First-principles data

formula, symmetry, functional, elastic shear modulus [GPa], modulus of elasticity [GPa], lab value
Ba4Zn3Fe2Si3O16, #4, r²SCAN, 35, 92, -
Gd2S3-type Y2O3, #62, r²SCAN, 74, 193, "Y2O3 (Ia-3): Young's modulus 174 GPa (ceramic); Y2O3 (cubic, Ia-3): shear modulus 65.5 GPa (polycrystal, 298 K, resonance)"
Co2PdAl4, #139, r²SCAN, 81, 205, -
Ti2Mn3Al, #194, PBEsol, 83, 219, -
Li12FeCr3Ti4O20, #6, r2SCAN+U, 78, 192, -
half-Heusler MgCuSb, -, r²SCAN, 44, 110, -
Li3Nb3Mo4B20, P2/m, r²SCAN, 210, 489, -
LiGa2AsSe2, #119, r²SCAN, 26, 65, -
Tl2Se3, #166, r2SCAN+rVV10, 11, 31, -
Co3B, #82, r²SCAN, 105, 275, Co3B (amorphous): Young's modulus 176.5 GPa (293 K)
RuO2, #60, r²SCAN, 99, 262, -
LiMg2V3Fe2Ir4, P-3m1, r²SCAN, 74, 195, -
YScAl2O6, Pmn21, r²SCAN, 126, 317, -
Rh3PtIn2Sb2, P2/m, r²SCAN, 48, 129, -
ZrMn2Ir3, P-3m1, r²SCAN, 108, 272, -
HgNi2O3, R-3m, r2SCAN+U, 30, 84, -
Fe15Ni17, R-3m, PBEsol, 86, 227, -
Co5Ge, #155, r²SCAN, 51, 142, -
ErY3Cu4Ge4, #6, r2SCAN+rVV10, 53, 134, -
Nb15Al3Sn2, P42/m, r²SCAN, 44, 121, -
BaIrO5, #2, r²SCAN, 28, 74, -
Ba8CaCdSc2Ru2Mo2O24, Pmm2, r2SCAN+U+rVV10, 83, 210, -
Co2Si, Pnma, r²SCAN, 118, 303, Young's modulus 150 GPa
Mn2FeRe2F15, #9, r2SCAN+U, 22, 49, -